r²SCAN's bands fitted to HSE06's (with spin-orbit coupling) predicts that KSb2Se4 (P-1) has a band gap of the bands used, in HSE06 with spin-orbit coupling of 1.59 eV.

r²SCAN's bands fitted to HSE06's (with spin-orbit coupling) gives tetragonal ordered ZnSn0.5Ge0.5P2 (#82) a band gap of the bands used, in HSE06 with spin-orbit coupling of 1.86 eV.

r²SCAN's bands fitted to HSE06's (with spin-orbit coupling) predicts that monoclinic Zn3Al2Te6 (#5) (temperature: 900, bands: hse06, carriers: electrons, doping: 19) has a band gap of the bands used, in HSE06 with spin-orbit coupling of 2.19 eV.

r²SCAN's bands fitted to HSE06's (with spin-orbit coupling) predicts that tetragonal AgCuAl2S4 (#121) has a band gap of the bands used, in HSE06 with spin-orbit coupling of 2.59 eV.